First-principles data

Q: What does DD-PBE0 on HSE06 geometries give for a sulfur dopant on an oxygen site in monoclinic zirconia in P2₁/c (charge +3, spin 1/2, on the O site with 3 Zr at a mean 2.09 Å, about C1 symmetry, nucleus: Zr with 7 O at 2.02 to 2.38 Å, 3.46 Å from the atom with the most spin) (remark: this charge is never the stable one; the isotropic part is numerically unsure by about 3 MHz; the isotropic part lacks core polarization)?
A: The a_iso(⁹¹Zr) is -5.71 MHz.